Relaxed structures from a DFT study of H2O adsorbed on Rh(211) precovered with 1.7 hfac per nm²

They can include metastable forms and reference structures, such as a clean host or a free molecule. Learned potentials proposed many of the starting structures, and made any amorphous part.

A slab (C15F18H5O7Rh120), relaxed in rev-vdW-DF2 with the first 60 atoms held:
165
Lattice="13.4753 0 0 -2.6951 13.2031 0 0 0 27.5" pbc="T T F"
Rh 6.738 0 6
Rh -0.27 1.32 6
Rh 6.199 2.641 6
Rh -0.808 3.961 6
Rh 5.66 5.281 6
Rh -1.347 6.601 6
Rh 5.121 7.922 6
Rh -1.887 9.242 6
Rh 4.582 10.562 6
Rh -2.426 11.883 6
Rh 2.156 0.44 6.778
Rh 8.624 1.76 6.778
Rh 1.617 3.081 6.778
Rh 8.085 4.401 6.778
Rh 1.078 5.721 6.778
Rh 7.546 7.042 6.778
Rh 0.539 8.362 6.778
Rh 7.007 9.682 6.778
Rh 0 11.002 6.778
Rh 6.468 12.323 6.778
Rh 11.05 0.88 7.556
Rh 4.043 2.2 7.556
Rh 10.511 3.521 7.556
Rh 3.504 4.841 7.556
Rh 9.972 6.161 7.556
Rh 2.965 7.482 7.556
Rh 9.433 8.802 7.556
Rh 2.426 10.122 7.556
Rh 8.894 11.443 7.556
Rh 1.887 12.763 7.556
Rh 0 0 8.334
Rh 6.468 1.32 8.334
Rh -0.539 2.641 8.334
Rh 5.929 3.961 8.334
Rh -1.078 5.281 8.334
Rh 5.39 6.601 8.334
Rh -1.617 7.922 8.334
Rh 4.851 9.242 8.334
Rh -2.156 10.562 8.334
Rh 4.312 11.883 8.334
Rh 8.894 0.44 9.112
Rh 1.887 1.76 9.112
Rh 8.355 3.081 9.112
Rh 1.347 4.401 9.112
Rh 7.816 5.721 9.112
Rh 0.808 7.042 9.112
Rh 7.277 8.362 9.112
Rh 0.27 9.682 9.112
Rh 6.738 11.002 9.112
Rh -0.269 12.323 9.112
Rh 4.312 0.88 9.89
Rh 10.78 2.2 9.89
Rh 3.773 3.521 9.89
Rh 10.241 4.841 9.89
Rh 3.234 6.161 9.89
Rh 9.702 7.482 9.89
Rh 2.695 8.802 9.89
Rh 9.163 10.122 9.89
Rh 2.156 11.443 9.89
Rh 8.624 12.763 9.89
Rh 6.175 2.639 10.648
Rh 12.107 6.595 10.649
Rh 5.106 7.914 10.643
Rh 4.018 13.197 10.65
Rh 13.188 1.318 10.651
Rh 12.644 3.958 10.656
Rh 5.64 5.27 10.656
Rh 11.559 9.239 10.651
Rh 4.562 10.558 10.65
Rh 11.029 11.883 10.652
Rh 2.143 0.434 11.393
Rh 8.596 1.757 11.395
Rh 1.593 3.077 11.405
Rh 8.062 4.4 11.422
Rh 1.058 5.716 11.39
Rh 7.518 7.026 11.422
Rh 0.505 8.359 11.4
Rh 6.995 9.675 11.393
Rh -0.027 10.998 11.397
Rh 6.452 12.316 11.389
Rh 11.056 0.885 12.184
Rh 4.047 2.188 12.206
Rh 10.524 3.519 12.229
Rh 3.506 4.865 12.217
Rh 9.965 6.155 12.194
Rh 2.965 7.489 12.176
Rh 9.428 8.818 12.232
Rh 2.422 10.132 12.205
Rh 8.9 11.451 12.21
Rh 1.892 12.737 12.243
Rh 0.016 0.018 13.018
Rh 6.471 1.315 13.013
Rh -0.528 2.653 13.021
Rh 5.94 3.955 13.024
Rh -1.065 5.284 13.024
Rh 5.38 6.597 13.017
Rh 11.856 7.922 13.01
Rh 4.869 9.234 12.99
Rh -2.16 10.587 13.019
Rh 4.331 11.88 13.015
Rh 8.863 0.429 13.677
Rh 1.889 1.761 13.696
Rh 8.353 3.04 13.681
Rh 1.355 4.418 13.703
Rh 0.779 7.03 13.678
Rh 7.27 8.365 13.689
Rh 0.206 9.677 13.68
Rh 6.706 10.985 13.682
Rh -0.289 12.326 13.695
Rh 7.795 5.719 13.768
Rh 3.729 3.511 14.421
Rh 9.696 7.487 14.449
Rh 2.667 8.781 14.417
Rh 4.312 0.901 14.465
Rh 10.734 2.158 14.47
Rh 10.22 4.83 14.498
Rh 3.184 6.179 14.515
Rh 9.126 10.13 14.459
Rh 2.104 11.406 14.512
Rh 8.566 12.758 14.482
O 7.357 5.428 15.856
C 3.438 8.25 16.342
C 11.628 0.452 16.382
F 0.412 1.227 16.424
O 11.19 1.709 16.381
C 10.377 5.855 16.423
O 3.414 6.915 16.383
O 9.895 7.086 16.395
F 5.079 10.055 16.398
O 4.908 0.855 16.549
C 8.111 4.694 16.54
F -0.872 6.718 16.532
F 5.808 8.004 16.483
C 2.177 8.97 16.474
O 8.861 10.309 16.516
O 2.738 11.387 16.512
C 7.961 12.555 16.506
C 9.549 4.656 16.551
C 1.883 10.399 16.559
H 5.753 1.333 16.669
H 1.327 8.325 16.724
F -0.491 9.977 16.686
C 4.784 8.809 16.84
F 10.865 12.296 16.797
H 6.961 12.931 16.76
H 2.393 13.099 16.758
F 12.36 4.572 16.895
C 13.038 0.33 16.97
F 7.519 2.407 16.954
H 10.001 3.815 17.087
C 11.778 5.78 17.055
C 8.241 11.238 17.069
F 0.203 12.013 17.112
C 0.521 10.708 17.216
C 7.388 3.686 17.468
F 6.079 3.938 17.562
F 4.755 8.86 18.196
F 12.999 0.573 18.303
F 11.692 6.019 18.387
F 0.585 10.406 18.537
C 7.729 10.943 18.5
F 7.921 3.665 18.702
F 7.634 9.631 18.735
F 6.517 11.511 18.707
F 8.595 11.48 19.393

A slab (C15F18H5O7Rh120), relaxed in rev-vdW-DF2 with the first 60 atoms held:
165
Lattice="13.4753 0 0 -2.6951 13.2031 0 0 0 27.5" pbc="T T F"
Rh 6.738 0 6
Rh -0.27 1.32 6
Rh 6.199 2.641 6
Rh -0.808 3.961 6
Rh 5.66 5.281 6
Rh -1.347 6.601 6
Rh 5.121 7.922 6
Rh -1.887 9.242 6
Rh 4.582 10.562 6
Rh -2.426 11.883 6
Rh 2.156 0.44 6.778
Rh 8.624 1.76 6.778
Rh 1.617 3.081 6.778
Rh 8.085 4.401 6.778
Rh 1.078 5.721 6.778
Rh 7.546 7.042 6.778
Rh 0.539 8.362 6.778
Rh 7.007 9.682 6.778
Rh 0 11.002 6.778
Rh 6.468 12.323 6.778
Rh 11.05 0.88 7.556
Rh 4.043 2.2 7.556
Rh 10.511 3.521 7.556
Rh 3.504 4.841 7.556
Rh 9.972 6.161 7.556
Rh 2.965 7.482 7.556
Rh 9.433 8.802 7.556
Rh 2.426 10.122 7.556
Rh 8.894 11.443 7.556
Rh 1.887 12.763 7.556
Rh 0 0 8.334
Rh 6.468 1.32 8.334
Rh -0.539 2.641 8.334
Rh 5.929 3.961 8.334
Rh -1.078 5.281 8.334
Rh 5.39 6.601 8.334
Rh -1.617 7.922 8.334
Rh 4.851 9.242 8.334
Rh -2.156 10.562 8.334
Rh 4.312 11.883 8.334
Rh 8.894 0.44 9.112
Rh 1.887 1.76 9.112
Rh 8.355 3.081 9.112
Rh 1.347 4.401 9.112
Rh 7.816 5.721 9.112
Rh 0.808 7.042 9.112
Rh 7.277 8.362 9.112
Rh 0.27 9.682 9.112
Rh 6.738 11.002 9.112
Rh -0.269 12.323 9.112
Rh 4.312 0.88 9.89
Rh 10.78 2.2 9.89
Rh 3.773 3.521 9.89
Rh 10.241 4.841 9.89
Rh 3.234 6.161 9.89
Rh 9.702 7.482 9.89
Rh 2.695 8.802 9.89
Rh 9.163 10.122 9.89
Rh 2.156 11.443 9.89
Rh 8.624 12.763 9.89
Rh 6.175 2.639 10.648
Rh 12.107 6.595 10.649
Rh 5.106 7.914 10.643
Rh 4.018 13.197 10.65
Rh 13.188 1.318 10.651
Rh 12.644 3.958 10.656
Rh 5.64 5.27 10.655
Rh 11.559 9.239 10.651
Rh 4.562 10.558 10.65
Rh 11.029 11.882 10.652
Rh 2.143 0.434 11.393
Rh 8.596 1.757 11.395
Rh 1.593 3.077 11.405
Rh 8.062 4.4 11.422
Rh 1.058 5.716 11.39
Rh 7.518 7.026 11.422
Rh 0.505 8.359 11.4
Rh 6.995 9.675 11.393
Rh -0.027 10.997 11.397
Rh 6.452 12.316 11.389
Rh 11.056 0.885 12.184
Rh 4.047 2.187 12.206
Rh 10.524 3.52 12.229
Rh 3.505 4.865 12.217
Rh 9.965 6.155 12.194
Rh 2.965 7.489 12.176
Rh 9.428 8.818 12.232
Rh 2.422 10.132 12.205
Rh 8.9 11.451 12.21
Rh 1.892 12.736 12.242
Rh 0.016 0.017 13.018
Rh 6.471 1.315 13.013
Rh -0.528 2.653 13.021
Rh 5.939 3.955 13.024
Rh -1.065 5.284 13.024
Rh 5.38 6.597 13.016
Rh 11.856 7.922 13.01
Rh 4.868 9.234 12.99
Rh -2.16 10.587 13.02
Rh 4.331 11.88 13.015
Rh 8.863 0.429 13.677
Rh 1.889 1.761 13.696
Rh 8.353 3.04 13.681
Rh 1.355 4.418 13.702
Rh 0.779 7.03 13.678
Rh 7.27 8.365 13.689
Rh 0.207 9.678 13.68
Rh 6.705 10.985 13.682
Rh -0.289 12.326 13.695
Rh 7.794 5.719 13.768
Rh 3.729 3.51 14.421
Rh 9.695 7.488 14.449
Rh 2.668 8.781 14.418
Rh 4.312 0.901 14.464
Rh 10.734 2.158 14.47
Rh 10.22 4.83 14.499
Rh 3.184 6.178 14.514
Rh 9.124 10.13 14.459
Rh 2.105 11.407 14.512
Rh 8.566 12.758 14.482
O 7.355 5.426 15.853
C 3.441 8.247 16.342
C 11.628 0.453 16.383
F 0.414 1.223 16.422
O 11.192 1.71 16.38
C 10.375 5.856 16.423
O 3.416 6.912 16.383
O 9.892 7.086 16.395
F 5.082 10.051 16.4
C 8.109 4.694 16.54
F -0.874 6.719 16.533
F 5.81 8 16.478
C 2.18 8.967 16.476
O 8.854 10.308 16.517
O 2.74 11.385 16.511
C 7.959 12.557 16.505
O 4.902 0.855 16.55
C 9.547 4.656 16.551
C 1.886 10.396 16.562
H 5.744 1.337 16.67
H 1.33 8.322 16.726
F -0.487 9.972 16.692
C 4.787 8.803 16.839
F 10.863 12.294 16.8
H 6.96 12.933 16.759
H 2.393 13.1 16.757
F 12.358 4.573 16.9
C 13.038 0.329 16.97
F 7.514 2.409 16.961
H 10 3.816 17.088
C 11.776 5.781 17.057
C 8.237 11.24 17.07
F 0.205 12.008 17.119
C 0.524 10.703 17.222
C 7.387 3.69 17.473
F 6.079 3.944 17.569
F 4.761 8.851 18.195
F 13 0.576 18.302
F 11.689 6.023 18.388
F 0.59 10.401 18.542
C 7.726 10.949 18.501
F 7.923 3.671 18.705
F 7.64 9.637 18.743
F 6.509 11.509 18.702
F 8.586 11.497 19.393

A slab (C15F18H5O7Rh120), relaxed in rev-vdW-DF2 with the first 60 atoms held:
165
Lattice="13.4753 0 0 -2.6951 13.2031 0 0 0 27.5" pbc="T T F"
Rh 6.738 0 6
Rh -0.27 1.32 6
Rh 6.199 2.641 6
Rh -0.808 3.961 6
Rh 5.66 5.281 6
Rh -1.347 6.601 6
Rh 5.121 7.922 6
Rh -1.887 9.242 6
Rh 4.582 10.562 6
Rh -2.426 11.883 6
Rh 2.156 0.44 6.778
Rh 8.624 1.76 6.778
Rh 1.617 3.081 6.778
Rh 8.085 4.401 6.778
Rh 1.078 5.721 6.778
Rh 7.546 7.042 6.778
Rh 0.539 8.362 6.778
Rh 7.007 9.682 6.778
Rh 0 11.002 6.778
Rh 6.468 12.323 6.778
Rh 11.05 0.88 7.556
Rh 4.043 2.2 7.556
Rh 10.511 3.521 7.556
Rh 3.504 4.841 7.556
Rh 9.972 6.161 7.556
Rh 2.965 7.482 7.556
Rh 9.433 8.802 7.556
Rh 2.426 10.122 7.556
Rh 8.894 11.443 7.556
Rh 1.887 12.763 7.556
Rh 0 0 8.334
Rh 6.468 1.32 8.334
Rh -0.539 2.641 8.334
Rh 5.929 3.961 8.334
Rh -1.078 5.281 8.334
Rh 5.39 6.601 8.334
Rh -1.617 7.922 8.334
Rh 4.851 9.242 8.334
Rh -2.156 10.562 8.334
Rh 4.312 11.883 8.334
Rh 8.894 0.44 9.112
Rh 1.887 1.76 9.112
Rh 8.355 3.081 9.112
Rh 1.347 4.401 9.112
Rh 7.816 5.721 9.112
Rh 0.808 7.042 9.112
Rh 7.277 8.362 9.112
Rh 0.27 9.682 9.112
Rh 6.738 11.002 9.112
Rh -0.269 12.323 9.112
Rh 4.312 0.88 9.89
Rh 10.78 2.2 9.89
Rh 3.773 3.521 9.89
Rh 10.241 4.841 9.89
Rh 3.234 6.161 9.89
Rh 9.702 7.482 9.89
Rh 2.695 8.802 9.89
Rh 9.163 10.122 9.89
Rh 2.156 11.443 9.89
Rh 8.624 12.763 9.89
Rh 6.175 2.641 10.647
Rh 12.108 6.592 10.65
Rh 5.104 7.917 10.641
Rh 11.563 9.236 10.645
Rh 4.561 10.56 10.649
Rh 11.031 11.885 10.645
Rh 4.016 13.198 10.649
Rh 13.187 1.321 10.656
Rh 12.64 3.955 10.666
Rh 5.639 5.273 10.653
Rh 2.143 0.434 11.391
Rh 8.595 1.759 11.4
Rh 1.595 3.079 11.403
Rh 8.061 4.403 11.422
Rh 1.055 5.715 11.392
Rh 7.518 7.032 11.413
Rh 0.506 8.357 11.402
Rh 6.995 9.675 11.385
Rh -0.029 10.996 11.4
Rh 6.45 12.323 11.389
Rh 11.057 0.89 12.214
Rh 4.045 2.185 12.206
Rh 3.504 4.865 12.217
Rh 9.97 6.147 12.194
Rh 2.964 7.489 12.177
Rh 9.441 8.808 12.219
Rh 2.423 10.129 12.209
Rh 8.901 11.445 12.175
Rh 1.889 12.734 12.243
Rh 10.518 3.508 12.254
Rh 0.017 0.015 13.012
Rh 6.456 1.318 13.009
Rh -0.523 2.645 13.04
Rh 5.931 3.963 13.021
Rh -1.069 5.277 13.034
Rh 5.382 6.608 13.004
Rh -1.61 7.916 13.009
Rh 4.877 9.241 12.988
Rh 11.315 10.574 13.005
Rh 4.329 11.879 13.012
Rh 8.845 0.436 13.68
Rh 1.886 1.759 13.694
Rh 8.319 3.045 13.684
Rh 1.356 4.418 13.705
Rh 7.791 5.738 13.74
Rh 0.785 7.03 13.683
Rh 7.295 8.391 13.687
Rh 0.213 9.673 13.685
Rh 6.707 10.988 13.672
Rh -0.285 12.319 13.694
Rh 3.727 3.507 14.42
Rh 9.714 7.486 14.441
Rh 2.689 8.782 14.424
Rh 8.568 12.737 14.449
Rh 4.306 0.897 14.47
Rh 10.709 2.165 14.488
Rh 10.175 4.825 14.522
Rh 3.197 6.176 14.509
Rh 9.137 10.139 14.466
Rh 2.106 11.407 14.514
O 7.283 5.604 15.789
C 3.542 8.249 16.319
O 9.642 10.856 16.276
C 9.361 12.152 16.316
F -1.803 12.706 16.314
C 10.329 5.849 16.438
O 3.541 6.915 16.357
O 9.943 7.112 16.387
F 5.92 8.055 16.417
F 5.143 10.091 16.378
O 10.365 1.756 16.544
C 7.974 4.884 16.546
C 2.276 8.949 16.498
O 2.804 11.371 16.492
C 7.949 12.554 16.478
O 4.887 0.849 16.556
C 9.403 4.719 16.554
F -0.858 6.519 16.598
C 1.982 10.369 16.625
H 5.688 1.386 16.716
H 7.315 11.697 16.738
H 1.444 8.295 16.782
C 4.885 8.832 16.801
F -0.408 10.064 16.79
H 2.425 13.108 16.769
F 12.994 1.105 16.858
C 10.501 12.973 16.927
C 10.171 0.605 17.005
F 12.177 4.411 17.004
F 7.164 2.726 17.115
H 9.774 3.86 17.119
C 11.698 5.673 17.117
C 0.664 10.646 17.381
C 7.149 4.042 17.545
F 0.436 11.964 17.495
F 5.873 4.426 17.595
F 8.003 0.112 17.843
C 9.252 0.495 18.242
F 4.884 8.862 18.16
F 10.64 12.65 18.236
F 11.595 5.951 18.439
F 0.755 10.134 18.636
F 7.665 4.067 18.783
F 9.152 1.658 18.898
F 7.01 12.762 19.1

A slab (C15F18H3O6Rh120), relaxed in rev-vdW-DF2 with the first 60 atoms held:
162
Lattice="13.4753 0 0 -2.6951 13.2031 0 0 0 27.5" pbc="T T F"
Rh 6.738 0 6
Rh -0.27 1.32 6
Rh 6.199 2.641 6
Rh -0.808 3.961 6
Rh 5.66 5.281 6
Rh -1.347 6.601 6
Rh 5.121 7.922 6
Rh -1.887 9.242 6
Rh 4.582 10.562 6
Rh -2.426 11.883 6
Rh 2.156 0.44 6.778
Rh 8.624 1.76 6.778
Rh 1.617 3.081 6.778
Rh 8.085 4.401 6.778
Rh 1.078 5.721 6.778
Rh 7.546 7.042 6.778
Rh 0.539 8.362 6.778
Rh 7.007 9.682 6.778
Rh 0 11.002 6.778
Rh 6.468 12.323 6.778
Rh 11.05 0.88 7.556
Rh 4.043 2.2 7.556
Rh 10.511 3.521 7.556
Rh 3.504 4.841 7.556
Rh 9.972 6.161 7.556
Rh 2.965 7.482 7.556
Rh 9.433 8.802 7.556
Rh 2.426 10.122 7.556
Rh 8.894 11.443 7.556
Rh 1.887 12.763 7.556
Rh 0 0 8.334
Rh 6.468 1.32 8.334
Rh -0.539 2.641 8.334
Rh 5.929 3.961 8.334
Rh -1.078 5.281 8.334
Rh 5.39 6.601 8.334
Rh -1.617 7.922 8.334
Rh 4.851 9.242 8.334
Rh -2.156 10.562 8.334
Rh 4.312 11.883 8.334
Rh 8.894 0.44 9.112
Rh 1.887 1.76 9.112
Rh 8.355 3.081 9.112
Rh 1.347 4.401 9.112
Rh 7.816 5.721 9.112
Rh 0.808 7.042 9.112
Rh 7.277 8.362 9.112
Rh 0.27 9.682 9.112
Rh 6.738 11.002 9.112
Rh -0.269 12.323 9.112
Rh 4.312 0.88 9.89
Rh 10.78 2.2 9.89
Rh 3.773 3.521 9.89
Rh 10.241 4.841 9.89
Rh 3.234 6.161 9.89
Rh 9.702 7.482 9.89
Rh 2.695 8.802 9.89
Rh 9.163 10.122 9.89
Rh 2.156 11.443 9.89
Rh 8.624 12.763 9.89
Rh 6.178 2.638 10.648
Rh 12.107 6.596 10.65
Rh 5.106 7.914 10.643
Rh 13.187 1.318 10.651
Rh 12.643 3.959 10.655
Rh 5.64 5.27 10.656
Rh 11.559 9.239 10.652
Rh 4.562 10.558 10.651
Rh 11.029 11.882 10.652
Rh 4.019 13.199 10.65
Rh 2.141 0.435 11.391
Rh 8.598 1.758 11.394
Rh 1.59 3.08 11.402
Rh 8.062 4.399 11.421
Rh 1.057 5.718 11.391
Rh 7.519 7.026 11.423
Rh 0.505 8.359 11.401
Rh 6.994 9.675 11.393
Rh -0.028 10.994 11.396
Rh 6.451 12.316 11.39
Rh 11.055 0.885 12.184
Rh 4.045 2.199 12.189
Rh 10.522 3.52 12.228
Rh 3.504 4.871 12.216
Rh 9.966 6.156 12.195
Rh 2.965 7.49 12.178
Rh 9.427 8.817 12.233
Rh 2.424 10.127 12.209
Rh 8.9 11.451 12.211
Rh 1.897 12.727 12.223
Rh 0.016 0.017 13.013
Rh 6.466 1.314 13.023
Rh -0.533 2.655 13.019
Rh 5.936 3.954 13.023
Rh -1.064 5.286 13.024
Rh 5.381 6.598 13.015
Rh -1.617 7.925 13.013
Rh 4.868 9.234 12.992
Rh -2.161 10.586 13.02
Rh 4.33 11.882 13.016
Rh 8.86 0.43 13.677
Rh 1.881 1.765 13.691
Rh 8.351 3.039 13.683
Rh 1.358 4.416 13.703
Rh 0.778 7.031 13.681
Rh 7.269 8.366 13.69
Rh 0.211 9.684 13.684
Rh 6.706 10.985 13.682
Rh -0.282 12.328 13.692
Rh 7.794 5.719 13.766
Rh 4.26 0.889 14.421
Rh 3.736 3.496 14.424
Rh 2.666 8.779 14.426
Rh 10.735 2.158 14.468
Rh 10.221 4.829 14.495
Rh 3.183 6.176 14.511
Rh 9.696 7.486 14.451
Rh 9.123 10.13 14.46
Rh 2.113 11.437 14.511
Rh 8.566 12.758 14.481
O 7.351 5.405 15.844
C 3.456 8.22 16.343
C 11.644 0.453 16.38
F 0.431 1.218 16.41
O 11.219 1.712 16.371
C 10.35 5.859 16.435
O 3.429 6.885 16.379
O 9.853 7.082 16.4
F 5.11 10.015 16.398
C 8.104 4.649 16.505
C 9.545 4.647 16.542
F -0.909 6.749 16.539
F 5.826 7.96 16.455
C 2.199 8.941 16.495
O 8.853 10.312 16.516
O 2.773 11.348 16.466
C 7.969 12.564 16.509
C 1.932 10.374 16.586
F -0.451 9.991 16.724
H 1.35 8.302 16.762
C 4.811 8.768 16.831
F 10.88 12.287 16.777
H 6.971 12.944 16.766
F 12.352 4.6 16.903
C 13.058 0.321 16.959
F 7.873 2.354 17.132
H 10.007 3.803 17.065
C 11.754 5.801 17.065
C 8.244 11.246 17.073
F 0.274 12.019 17.132
F 6.073 3.594 17.216
C 0.574 10.714 17.249
C 7.399 3.6 17.404
F 4.797 8.804 18.187
F 13.028 0.56 18.292
F 11.668 6.039 18.396
C 7.734 10.957 18.507
F 0.638 10.418 18.569
F 7.65 3.858 18.706
F 6.516 11.508 18.703
F 7.66 9.645 18.752
F 8.593 11.515 19.393
